First-principles data

[HSE06 hybrid DFT] Lu2Y2C3 (I213, cubic): calculated least direct gap = 1.20 eV
[an independent-particle absorption spectrum (r2SCAN, shifted to HSE06's gap)] V2WO6 (P42/mnm) (remark: by direct transitions alone, 0.08 eV above the indirect gap): photon energy at which absorption reaches 1 per μm = 2.20 eV
[r2SCAN+rVV10] SiS (Cmc21, orthorhombic): density = 2.26 g/cm³, energy above competing phases = 76 meV/atom, cohesive energy = 4.44 eV/atom [lab value: SiS (phase not stated): density 1.85 g/cm³]
[r2SCAN+U] MnFe3(PO4)4 (Pc): free path beyond which half of the heat is carried at 300 K by the Boltzmann equation in r2SCAN+U = 36.7 nm, share of the heat-carrying phonons' scattering that is by four-phonon collisions at 300 K by the Boltzmann equation in r2SCAN+U = 6.0 %